Calculations on Ca2YAg3 (space group P4/mmm) with r2SCAN yield an interband ε_2 at 3 eV of 4.4 and an interband ε_2 at 5 eV of 3.3.
Calculations on Sm3CoAlS7 (space group P63) with r2SCAN yield a mass per unit volume of 4.96 g/cm3.
Calculations on Na6MnBr8 (space group Fm-3m) with r2SCAN+U+rVV10 yield a highest spin moment in any atom-centred sphere of 4.59 μB.
With r2SCAN, we obtain for Na2Pb(BO3)2 (space group R-3) an energy above the ground-state hull of 0.0 meV atom⁻¹, an E_coh of 5.17 eV atom⁻¹, a mass per unit volume of 4.94 g/cm3 and a formation energy E_f calculated with spin–orbit coupling (SOC) of -2.020 eV atom⁻¹.
With r2SCAN, we obtain for Ca₃Au (space group Pnma) a daylight transmission at 10 nm thickness of 52 %, a spectral width of the hyperbolic regime of 0.00 eV and a mean interband ε″ (800–2500 nm) of 32.
With r2SCAN+rVV10, we obtain for SnIrTe₄ (space group C2/m) a Sn 5s projected DOS at the Fermi level (states/eV per Sn atom) of 0.024, a Sn 5p projected DOS at the Fermi level (states/eV per Sn atom) of 0.11, an Ir 5d projected DOS at the Fermi level (states/eV per Ir atom) of 0.29, a Te 5s projected DOS at the Fermi level (states/eV per Te atom) of 0.013 and a Te 5p projected DOS at the Fermi level (states/eV per Te atom) of 0.49.
Calculations on Ba2RuPdGa6 (space group R-3m) with r2SCAN yield a compression modulus of 75 GPa.
Calculations on Rb₂SrU₂O₇ (space group I4/mmm) with HSE06 yield a calculated band-gap energy of 3.77 eV.
With r2SCAN, we obtain for ThFe₂Ge₂ (space group I4/mmm) an interband ε_2 at 0.5 eV of 51, an interband ε_2 at 0.75 eV of 38, an interband ε_2 at 1 eV of 32, an interband ε_2 at 1.25 eV of 24, an interband ε_2 at 1.5 eV of 22 and an interband ε_2 at 2 eV of 21.
Calculations on BaSrAu (space group P3m1) with r2SCAN+rVV10 yield a daylight transmission at 10 nm thickness of 53 %, a spectral width of the hyperbolic regime of 0.00 eV and a mean interband ε″ (800–2500 nm) of 25.
With r2SCAN, we obtain for Sr₂MgIr₄Ge₃ (space group P4̄m2) a color coordinate L* of 77, a colour parameter a* of 2, a CIE 1976 b* coordinate of -1 and a colour coordinate C* (CIELAB) of 2.
Calculations on Mg₂Zr₃TaN₆ (space group C2/m) with r2SCAN yield an absorption cross section per unit volume of a small sphere in water from 400 to 700 nm of 31 μm²/μm³ and an absorption cross section per unit volume of a small sphere in water from 700 to 1350 nm of 9.8 μm²/μm³.
Calculations on ScZr₂Rh₉ (space group P4/mmm) with r2SCAN yield an electric field gradient V_zz at Sc of 0.21 ×10²¹ V/m², an asymmetry parameter of the electric field gradient at Sc of 0.00, an unsigned quadrupole coupling constant (QCC) of Sc of 1.10 MHz, a maximum scandium nuclear quadrupole resonance (NQR) frequency of 0.236 MHz, an electric field gradient V_zz at Zr of -0.17 ×10²¹ V/m² and an asymmetry parameter of the electric field gradient at Zr of 0.00.
Calculations on LaCrFeC₂ (space group I4̄m2) with r2SCAN yield an average net Bader charge per La atom of 1.48 e, an average net Bader charge per Cr atom of 1.06 e, an average net Bader charge per Fe atom of 0.53 e and an average net Bader charge per C atom of -1.53 e.
With r2SCAN, we obtain for NbVAu (space group Cm) a highest spin moment in any atom-centred sphere of 1.68 μB.
Calculations on NiMn₅O₄(BO₃)₂ (space group Pmc2₁) with HSE06 yield a calculated min. direct gap of 1.67 eV.
With r2SCAN, we obtain for Ti₇Co₃ (space group P6₃mc) an electric field gradient V_zz at Co of 9.05 ×10²¹ V/m², an asymmetry parameter of the electric field gradient at Co of 0.32, an unsigned quadrupole coupling constant (QCC) of Co of 91.9 MHz and a maximum cobalt nuclear quadrupole resonance (NQR) frequency of 19.5 MHz.
With HSE06, we obtain for TlInSiF₆ (space group P3m1) a calculated band-gap energy of 4.99 eV.
With r2SCAN+rVV10, we obtain for Sr₃YTe₄ (space group Cmmm) an absorption cross section per unit volume of a small sphere in water from 400 to 700 nm of 1.9 μm²/μm³ and an absorption cross section per unit volume of a small sphere in water from 700 to 1350 nm of 13 μm²/μm³.
Calculations on Ga2AlTe3 (space group C2/m) with r2SCAN+rVV10 yield a calculated min. direct gap of 1.26 eV and a calculated fundamental gap including spin–orbit effects of 1.21 eV.
With r2SCAN, we obtain for InB₃O₆ (space group C2) an energy spacing of the two uppermost valence bands of 0.14 eV.
Calculations on MgMnVF₆ (space group P4₂nm) with r2SCAN+U yield a shear modulus of 36.0 GPa, a Young's modulus (Y) of 96.6 GPa, a lateral contraction ratio ν of 0.34, a mass per unit volume of 3.71 g/cm3, a bulk modulus (K) of 102 GPa and a universal anisotropy factor A_U of 2.5.
With r2SCAN, we obtain for GaCrTi₃Se₈ (space group R3m) an occupied Ti 3d band center relative to the valence band maximum of -2.41 eV, a Se 4p electron count per atom (filled states) of 4.5 and an occupied Se 4p band center relative to the valence band maximum of -3.13 eV.
Calculations on Cu₆OF₁₁ (space group P1) with r2SCAN shifted to the HSE06 gap yield a calculated offset of the absorption onset above the band gap of 0.07 eV, a direct-transition absorption onset at α = 10 × 10⁴ cm⁻¹ of 1.81 eV, a direct-transition absorption coefficient α(589 nm) of 11 per μm and an ideal solar cell efficiency for a 0.5 μm thick absorber with direct absorption only of 26.6 %.